Crystal; Space group; System; Theory; Result
NiCoCaGe2; No. 119; -; DFT-PBEsol; lowest optical phonon frequency at Γ (imaginary shown as negative) 121.4 cm-1
Ir4TiGe3; No. 139; -; PET-OMat-S (machine-learned potential); lowest optical phonon frequency at Γ (imaginary shown as negative) -62.41 cm-1
PdAuCu2In8; I4/mmm; -; DFT-PBEsol; lowest optical phonon frequency at Γ (imaginary shown as negative) 66.13 cm-1
Cd3Be2S3Te2; I-4m2; -; DFT-r2SCAN; lowest optical phonon frequency at Γ (imaginary shown as negative) 36.21 cm-1
Ga2ZrFe2; No. 139; -; PET-OMat-S (machine-learned potential); lowest optical phonon frequency at Γ (imaginary shown as negative) 111.4 cm-1
Pd8Hf; No. 139; -; DFT-HSE06; lowest optical phonon frequency at Γ (imaginary shown as negative) 99.25 cm-1
Fe3Mn5; No. 65; -; MACE-MPA-0 (machine-learned potential); lowest optical phonon frequency at Γ (imaginary shown as negative) 46.28 cm-1
Al4Li3La2Mg; No. 115; -; PET-OMAD-S (machine-learned potential); lowest optical phonon frequency at Γ (imaginary shown as negative) 64.71 cm-1
CoFe6Mn; No. 25; -; PET-OMat-S (machine-learned potential); lowest optical phonon frequency at Γ (imaginary shown as negative) 110.5 cm-1
Pb2Y; No. 141; -; DFT-PBEsol; lowest optical phonon frequency at Γ (imaginary shown as negative) 19.92 cm-1
As5P; -; sheet, +1.5% biaxial strain in its plane; DFT-PBEsol; lowest optical phonon frequency at Γ (imaginary shown as negative) 12.47 cm-1
PdPt2Co; No. 123; -; DFT-PBEsol; lowest optical phonon frequency at Γ (imaginary shown as negative) 86.90 cm-1
CdZn2Sn3S3Se3; No. 8; -; MACE-MPA-0 (machine-learned potential); lowest optical phonon frequency at Γ (imaginary shown as negative) 11.10 cm-1
Be2CdZnSe4; I-42m; -; PET-OMat-S (machine-learned potential); lowest optical phonon frequency at Γ (imaginary shown as negative) 76.52 cm-1
Al2NiFe; No. 123; -; DFT-HSE06; lowest optical phonon frequency at Γ (imaginary shown as negative) 198.7 cm-1
AgLiGeN2; No. 115; -; SevenNet-l3i5 (machine-learned potential); lowest optical phonon frequency at Γ (imaginary shown as negative) -42.63 cm-1
Al4Co8Nb3Hf; No. 221; -; MACE-MPA-0 (machine-learned potential); lowest optical phonon frequency at Γ (imaginary shown as negative) 94.26 cm-1
SnIn2Cu5; No. 139; -; PET-OMat-S (machine-learned potential); lowest optical phonon frequency at Γ (imaginary shown as negative) -72.32 cm-1
ScPt2Cd; P4/mmm; -; PET-MAD-S 1.6 (machine-learned potential); lowest optical phonon frequency at Γ (imaginary shown as negative) 78.56 cm-1
Ni3CuAl4; P2/m; -; MACE-MPA-0 (machine-learned potential); lowest optical phonon frequency at Γ (imaginary shown as negative) 84.60 cm-1
GaBPAs; R3m; +2.4% biaxial strain in the (0001) plane; DFT (LDA); lowest optical phonon frequency at Γ (imaginary shown as negative) 97.29 cm-1
Ag2In5; C2/m; -; DFT-PBEsol; lowest optical phonon frequency at Γ (imaginary shown as negative) 16.58 cm-1
SrC6; Pm-3m; -; PET-OMat-S (machine-learned potential); lowest optical phonon frequency at Γ (imaginary shown as negative) -547.9 cm-1
Cd2Hg2STe3; P3m1; -; DFT-PBEsol; lowest optical phonon frequency at Γ (imaginary shown as negative) 16.49 cm-1
TaNi4; I4/m; -; EAM (force field); lowest optical phonon frequency at Γ (imaginary shown as negative) 164.5 cm-1
Ru2VCr2N5; R3m; -; MACE-MPA-0 (machine-learned potential); lowest optical phonon frequency at Γ (imaginary shown as negative) -102.6 cm-1
Li3Au8; C2/m; -; SevenNet-0 (machine-learned potential); lowest optical phonon frequency at Γ (imaginary shown as negative) 31.21 cm-1
In3Cu2Si2; No. 12; -; PET-MAD-S 1.6 (machine-learned potential); lowest optical phonon frequency at Γ (imaginary shown as negative) -39.00 cm-1
IrLi2NaH6; No. 164; -; SG4; "lowest optical phonon frequency at Γ (imaginary shown as negative) -316.6 cm-1; average electronic part of the relative permittivity 3.129; orientationally averaged refractive index in the long-wavelength limit 1.769; linear birefringence (e-ray index minus o-ray index) -0.213"
TaTi4C5; No. 87; -; PET-OMAD-S (machine-learned potential); lowest optical phonon frequency at Γ (imaginary shown as negative) 199.4 cm-1
rock-salt yttrium nitride; No. 225; biaxially strained by -1.6% in the (110) plane; DFT-r2SCAN; lowest optical phonon frequency at Γ (imaginary shown as negative) 193.4 cm-1
H8As2ClF; F-43m; -; WC; lowest optical phonon frequency at Γ (imaginary shown as negative) -135.1 cm-1